| Crystal | System | Theory | Remark | Log10 of the net rate per site in s⁻¹, ignoring competing reactions (150 °C) | Log10 of the net rate per site in s⁻¹, ignoring competing reactions (250 °C) | Log10 of the net rate per site in s⁻¹, ignoring competing reactions (350 °C) | Log10 of the net rate per site in s⁻¹, ignoring competing reactions (450 °C) |
|---|---|---|---|---|---|---|---|
| bare Mo(110) slab | reaction ZnEt2 → ZnC2H5* + C2H5* (ZnEt2 = diethylzinc), lateral cell area 1.12 nm², under 10 Pa of gas | transition-state theory on optB88-vdW//r²SCAN+rVV10 | r2SCAN+rVV10 missed its lab check on sticking probabilities; from a constrained structure, not a true saddle; with estimated vibrations | -9.5 | -5.3 | -2.6 | -1.8 |